When monoclinic Al₂O₇Si₂ (C2/c) (temperature: 300) is calculated with Boltzmann equation in r²SCAN, the average κL at room temperature (BTE, r2SCAN) is 21.33 W m⁻¹ K⁻¹, the κ_lat along the lowest-conductivity axis (T = 300 K, r²SCAN) is 19.9 W m⁻¹ K⁻¹, the anisotropy factor κ_lat(max)/κ_lat(min) at room temperature from the BTE with the r2SCAN meta-GGA is 1.19, the r2SCAN Boltzmann-equation mean phonon linewidth relative to frequency at room temperature is 0.75 % and the off-diagonal fraction κOD/κL at room temperature (BTE, r2SCAN) is 2.56 %. When NaFePtO4 (Pmc21) is calculated with r²SCAN+U, the magnetic moment is 0.00 μB/atom. When hexagonal B₆CrMo₂P₁₂ (P6̄2m) is calculated with DFT-HSE06, the calculated bandgap is 0.80 eV. When Li2NiPt3 (P-62m) is calculated with DFT-r2SCAN, the V/N is 13.6 Å³/atom.